First-principles data

When Al$_{7}$InN$_{8}$ [No. 156] is calculated with PBE, the formation energy referenced to the P63mc phases of InN and AlN is 37.55 meV per atom.